InPu2F8 [Cm] by r²SCAN → energy of formation -3.64 eV/atom
Na2LiInBr4 [Cmcm] by r2SCAN+rVV10 → electrons per atom (filled shells, In 5s) 1.9, band centre from the valence band top (filled shells, In 5s) -2.05 eV, electrons per atom (filled shells, In 5p) 0.8, electrons per atom (filled shells, Br 4p) 5.6, band centre from the valence band top (filled shells, Br 4p) -1.89 eV
Li2S2 [P4_2/mnm] by r²SCAN → quadrupole coupling size (S) 47.5 MHz, highest NQR line (S) 23.8 MHz
Hf2Nb2Ru [I4/mmm] by r²SCAN → unscreened plasma energy of free electrons 4.91 eV, least unscreened plasma energy over polarisations 2.69 eV, lowest plasmon 14.69 eV, sunlight absorbed by an opaque piece 38 %, daylight through a 10 nm film 19 %, width of hyperbolic range 0.00 eV